At the r2SCAN level, the tetragonal CsLi<sub>4</sub>BaSrLaAl<sub>12</sub>N<sub>16</sub> (210) surface (#82) shows an ionization potential of 3.02 eV.